| Crystal | Symmetry | System | Functional | Conduction-band effective mass [m₀] |
|---|---|---|---|---|
| Mg2YSbO6 | R3 | on the lattice of Mg2YBiO6 | HSE06 | 0.41 |